First-principles data

Sc2TaNbGe2, (001)-oriented film, around 15 angstroms thick, outermost scandium swapped out for titanium by DFT-HSE06 (remark: doubtful: the result may owe much to the strain of another method's geometry) -> work function 3.8 eV
NbOBr2 [P-1] by HSE06+D3(BJ) -> calculated smallest direct gap 1.937 eV
RaCd2P2 [I4/mmm] by DFT-PBEsol (remark: without LO-TO splitting) -> top optical phonon 260 cm⁻¹
CaY2Se4 [P2/m], arsenic on the selenium site (4-fold site), substitution level 1/16 by GW (G0W0@r²SCAN) -> calculated widest gap near the Fermi level 1.224 eV, calculated gap between filled and empty levels 1.224 eV
Ag2CdGeS2Se2 [Fmm2] by DFT-r2SCAN -> volume 25 Å³ per atom
TaMo5 (11-20) surface [P-3m1], 8.9 Å thin film by rev-vdW-DF2 (remark: doubtful) -> density of states within about 0.2 eV of the Fermi level 0.783 states/eV per atom
RbLi2YCl6 [R-3], (11-20) surface, 9.7 Å film by HISS (remark: doubtful: it includes the strain energy of another functional's geometry) -> surface energy 0.2 J/m²
TaRu2In [P4/mmm], (110) surface, 9.0 Å film by DFT-r2SCAN -> work function 4.6 eV
m-LaVO4, hafnium on the vanadium site, substitution level 1/4 by DD-r²SCANH -> calculated gap between filled and empty levels 3.506 eV, net spin moment of the cell 1 μB, largest spin moment on one atom 0.811 μB
TaB [Cmcm], Ti substituting for Ta, 1 in 14 by BEEF-vdW -> density of states within about 0.4 eV of the Fermi level 0.200 states/eV per atom
TaWS3Se, phosphorus on the sulfur site (site 1 of 3) in a sheet, substitution level 1/18 by r²SCAN+SOC (remark: doubtful: it includes the strain energy of another functional's geometry) -> substitution energy 1.9 eV
NbNiAl2 [P4/mmm], (110) surface, 4.0 Å film by DFT-HSE06 (remark: doubtful: it includes the strain energy of another functional's geometry) -> surface energy 1.9 J/m²
Y2Rh3Si [P63/mmc], neutral rhodium-on-yttrium antisite defect, 36 atoms per supercell, pure elements as reference by DFT-HSE06 (remark: doubtful: it includes the strain energy of another functional's geometry) -> defect formation energy 1.7 eV
CdHg3Te4 [R3m] by HISS -> calculated band gap 0.5 eV
Sr2SnO4 [P42/ncm], Pb substituting for Sn, 1 in 4 by MS-B86bl (remark: doubtful: it includes the strain energy of another functional's geometry) -> substitution energy 3.0 eV
HgSb2 (110) surface [I41/amd], 4.1 Å thin film by DFT (LDA) (remark: doubtful: it includes the strain energy of another functional's geometry) -> surface energy 0.3 J/m²